Calculated properties

## TcCl$_4$ (space group Pbca, #61)
r2SCAN+rVV10 results
largest sphere-integrated spin magnetisation: 1.85 Bohr magnetons
ΔE (lowest non-altermagnetic order minus lowest altermagnetic order): -1.0 meV per magnetic atom

## Sr$_2$CoRuO$_6$ (space group C2/m, #12)
r2SCAN+U results
largest sphere-integrated spin magnetisation: 2.92 Bohr magnetons

## CuMnTeSe (space group R3m)
r2SCAN+rVV10 results
largest sphere-integrated spin magnetisation: 4.14 Bohr magnetons

## Ac$_2$MnSnO$_6$ (space group C2/m, #12)
r2SCAN+U results
largest sphere-integrated spin magnetisation: 4.20 Bohr magnetons

## tetragonal K₂UMoO₆ (space group I4/mmm, no. 139)
r2SCAN+U results
largest sphere-integrated spin magnetisation: 1.03 Bohr magnetons

## CaSnIrO6 (space group P-31c)
r2SCAN results
largest sphere-integrated spin magnetisation: 1.10 Bohr magnetons

## ZnMnHfS$_4$ (space group Imma, #74)
r2SCAN results
largest sphere-integrated spin magnetisation: 4.28 Bohr magnetons
ΔE (lowest non-altermagnetic order minus lowest altermagnetic order): -11 meV per magnetic atom

## K$_4$U$_3$Si$_4$O$_{17}$ (space group C2/m, #12)
r2SCAN+U results
largest sphere-integrated spin magnetisation: 1.65 Bohr magnetons

## SrRhPuO$_6$ (space group P$\bar{3}$1c, #163)
r2SCAN+U results
largest sphere-integrated spin magnetisation: 1.53 Bohr magnetons

## Fe$_3$NiIr$_2$ (space group Cmmm, #65)
r2SCAN results
largest sphere-integrated spin magnetisation: 3.17 Bohr magnetons

## monazite-type PuPO$_4$
r2SCAN+U results
largest sphere-integrated spin magnetisation: 4.51 Bohr magnetons
ΔE (lowest non-altermagnetic order minus lowest altermagnetic order): -1.1 meV per magnetic atom

## FeMoO4Cl (space group P4/nmm)
r2SCAN+U results
largest sphere-integrated spin magnetisation: 3.93 Bohr magnetons

## La2FeGeO6 (space group P-1)
r2SCAN+U results
largest sphere-integrated spin magnetisation: 3.41 Bohr magnetons

## MnPd$_8$Al$_2$ (space group C2/m, #12)
r2SCAN results
largest sphere-integrated spin magnetisation: 4.15 Bohr magnetons

## AgMnTaS$_4$ (space group Imma, #74)
r2SCAN results
largest sphere-integrated spin magnetisation: 4.13 Bohr magnetons
splitting between spin-up and spin-down bands averaged over the top 1 eV of filled states: 0.126 eV
mean spin splitting ⟨ΔE$_s$⟩ of the empty bands (lowest 1 eV): 0.090 eV
maximum current spin polarization: 48 %
ΔE (lowest non-altermagnetic order minus lowest altermagnetic order): 2.9 meV per magnetic atom

## MnAu3Ga (space group Cmcm)
r2SCAN results
largest sphere-integrated spin magnetisation: 4.19 Bohr magnetons